Task: estimate the r2SCAN+SOC result for conduction electrons in CdCs$_{3}$H$_{5}$ (I4/mcm).
Answer: Seebeck coefficient (1e+18 cm⁻³ doping, 600 K) -659 uV/K, Seebeck coefficient (1e+19 cm⁻³ doping, 600 K) -461 uV/K, Seebeck coefficient (1e+20 cm⁻³ doping, 600 K) -266 uV/K and Seebeck coefficient (1e+21 cm⁻³ doping, 600 K) -97 uV/K

Q: What does r²SCAN give for PtIn6Ga2O8 (Fm-3m)?
A: The hole polaron binding energy (Fröhlich model) is 194 meV and the electron Fröhlich polaron binding energy is 27 meV.

Task: estimate the HSE06+SOC result for conduction electrons in CaSb$_{2}$Te$_{4}$ (R-3m).
Answer: Seebeck coefficient (1e+18 cm⁻³ doping, 300 K) -292 uV/K, Seebeck coefficient (1e+19 cm⁻³ doping, 300 K) -128 uV/K and Seebeck coefficient (1e+20 cm⁻³ doping, 300 K) -48 uV/K

Q: What does HSE give for positive charge carriers (holes) in AlPrH$_{6}$ (R-3m)?
A: The largest ratio of power factor to scattering time at room temperature with a thermopower of at least 100 μV/K in magnitude is 18 ×10¹⁰ W/(m K² s).